{"compound": "RbAgVTe3", "space_group": "P2_1/m", "method": "r2SCAN+rVV10", "V_zz at the Rb nucleus [×10²¹ V/m²]": -2.07, "rubidium electric field gradient (EFG) asymmetry parameter": 0.60, "unsigned quadrupole coupling constant (QCC) of Rb [MHz]": 6.68, "highest nuclear quadrupole resonance frequency of rubidium [MHz]": 3.53, "V_zz at the Ag nucleus [×10²¹ V/m²]": -1.57, "silver electric field gradient (EFG) asymmetry parameter": 0.63}